First-principles data

r2SCAN+D4 run on Na2LaTlI6 (space group R3) finished: direction-averaged hole mass mh (harmonic mean) = 1.772 mₑ
GGA-PBEsol run on tetragonal Al2S2Te (space group I4_1md) finished: direction-averaged hole mass mh (harmonic mean) = 1.709 mₑ, Hill-averaged shear modulus GH = 20.05 GPa, E_Hill = 48.51 GPa, c11 = 60.54 GPa, c12 = 9.23 GPa, c13 = 14.98 GPa
r2SCAN+D3(BJ) run on monoclinic Cd3Sc3As3Se2S (space group Cm) (remark: doubtful) finished: direction-averaged hole mass mh (harmonic mean) = 1.729 mₑ
r²SCAN run on LiCdTeI (space group R3m) (remark: doubtful) finished: direction-averaged hole mass mh (harmonic mean) = 0.316 mₑ
BEEF-vdW run on Ba2HfPdO6 (space group Fm-3m) (remark: doubtful) finished: direction-averaged hole mass mh (harmonic mean) = 2.881 mₑ
r²SCAN run on tetragonal CsRb2TcO4 (space group I-4) (remark: doubtful) finished: direction-averaged hole mass mh (harmonic mean) = 5.641 mₑ
r²SCAN run on tetragonal Rb2CaCl2Br2 (space group I4/mmm) (remark: doubtful) finished: direction-averaged hole mass mh (harmonic mean) = 2.286 mₑ
rVV10 run on AsSeI (space group P21/m) (remark: doubtful) finished: direction-averaged hole mass mh (harmonic mean) = 0.734 mₑ
WC run on orthorhombic Cd2HgSnS4 (space group Pmm2) finished: direction-averaged hole mass mh (harmonic mean) = 1.229 mₑ
HSE run on MgHg3S2SeTe (space group Cm) finished: direction-averaged hole mass mh (harmonic mean) = 0.177 mₑ, enthalpy of mixing ΔH_mix from the Cm end members Hg4S2SeTe and Mg4S2SeTe = 12.40 meV atom⁻¹
r2SCAN+D3(BJ) run on HfSe2IBr (space group C2) finished: direction-averaged hole mass mh (harmonic mean) = 1.745 mₑ, maximum zone-centre vibrational frequency of the computational cell = 316.1 cm-1, enthalpy of mixing ΔH_mix from the C2/m end members HfSe2I2 and HfSe2Br2 = 9.993 meV atom⁻¹
r²SCAN run on HfSiGe2O8 (space group Cmmm) finished: direction-averaged hole mass mh (harmonic mean) = 1.764 mₑ
GGA-PBEsol run on monoclinic ScYAl2N4 (space group P2/m) finished: direction-averaged hole mass mh (harmonic mean) = 0.459 mₑ, Hill-averaged shear modulus GH = 128.9 GPa, E_Hill = 322.0 GPa, VRH Poisson's ratio = 0.249, longitudinal sound velocity vl (polycrystalline) = 8.964 km s⁻¹
GGA-PBEsol run on LiZn2GaO4 (space group I-42m) finished: direction-averaged hole mass mh (harmonic mean) = 0.776 mₑ, Hill-averaged shear modulus GH = 41.75 GPa, E_Hill = 111.9 GPa, c11 = 140.7 GPa, c12 = 98.02 GPa
BLYP run on tetragonal Rb2MgI4 (space group I4/mmm) finished: direction-averaged hole mass mh (harmonic mean) = 1.676 mₑ, Hill-averaged shear modulus GH = 4.36 GPa, E_Hill = 11.37 GPa, c11 = 15.67 GPa, c12 = 4.24 GPa
vdW-DF3-opt1 run on monoclinic BeZn2STeSe (space group C2) finished: direction-averaged hole mass mh (harmonic mean) = 0.290 mₑ
r²SCAN run on tetragonal CsCdAs (space group P4/nmm) finished: direction-averaged hole mass mh (harmonic mean) = 0.457 mₑ
r2SCAN+D3(BJ) run on monoclinic BaSr4N2Te2 (space group C2/m) (remark: doubtful) finished: direction-averaged hole mass mh (harmonic mean) = 1.790 mₑ
LDA run on tetragonal LaBiO4 (space group I4_1/a) finished: direction-averaged hole mass mh (harmonic mean) = 2.672 mₑ
mBJ run on SrMg2P2O8 (space group P-3) (remark: doubtful) finished: direction-averaged hole mass mh (harmonic mean) = 6.206 mₑ
r²SCAN run on rhombohedral ordered Ge0.125Si0.875C (space group R3m) finished: direction-averaged hole mass mh (harmonic mean) = 0.597 mₑ
GGA-PBEsol run on triclinic Rb2In2SiGe3O12 (space group P1) (remark: doubtful) finished: direction-averaged hole mass mh (harmonic mean) = 6.747 mₑ
LDA run on rhombohedral MgZn4S4Se (space group R3m) finished: direction-averaged hole mass mh (harmonic mean) = 0.406 mₑ
GFN1-xTB (tight binding) run on rhombohedral ordered Sn0.125Si0.875C (space group R3m) finished: direction-averaged hole mass mh (harmonic mean) = 1.653 mₑ
GGA-PBEsol run on cubic Cd6TiO8 (space group Fm-3m) (remark: doubtful: the gap is so narrow that the bands may be inverted) finished: direction-averaged hole mass mh (harmonic mean) = 0.841 mₑ
GFN1-xTB (tight binding) run on tetragonal Cu2CaCl4 (space group P-42m) (remark: doubtful) finished: direction-averaged hole mass mh (harmonic mean) = 4.900 mₑ
MS1 run on cubic MgTiRhIn (space group F-43m) finished: direction-averaged hole mass mh (harmonic mean) = 0.835 mₑ
TPSS run on triclinic HfZrTaNb5S12 (space group P1) (remark: doubtful) finished: direction-averaged hole mass mh (harmonic mean) = 4.808 mₑ
AK13 run on cubic Rb2SrCdCl6 (space group Fm-3m) finished: direction-averaged hole mass mh (harmonic mean) = 1.317 mₑ
r2SCAN+D3(BJ) run on tetragonal CsNaCdSe2 (space group I-4m2) finished: direction-averaged hole mass mh (harmonic mean) = 0.620 mₑ
OFR2 run on Ca2CdO3 (space group Immm) finished: direction-averaged hole mass mh (harmonic mean) = 1.141 mₑ
optB88-vdW run on orthorhombic In2S2Se (space group Immm) (remark: doubtful: the gap is so narrow that the bands may be inverted) finished: direction-averaged hole mass mh (harmonic mean) = 1.019 mₑ